{"formula": "hexagonal Co (cobalt)", "sg": "P63/mmc, #194", "case": "freestanding 0.79 nm (0001) film, slab of 4 atomic layers, ordered Cl adlayer (9.6 atoms/nm²) on the top surface", "xc": "DFT-PBEsol", "remark": "not checked against measurements; the adsorbed atoms are so close that they probably repel and overlap", "surface binding energy per adsorbed Cl atom with respect to ½ Cl2 (negative if favourable, not ZPE-corrected) [eV]": -1.15}